With optB86b-vdW, we obtain for a parallel bilayer of BN in Ab Ab stacking (vertical pressure P_z = 4 GPa, site labels in bottom-up order, uppercase anions) (remark: not checked against measurements; sensitive to the choice of valence shells) an energy (enthalpy) relative to Ab Bc stacking of 62.68 meV per unit cell and a van der Waals gap (distance between facing atomic planes) of 3.269 Å.